Computed values

| compound | symmetry | functional | remark | calculated band gap [eV] |
|---|---|---|---|---|
| Sc2MnAuC | P4/mmm | HSE03 | not the ground state | 0.00 |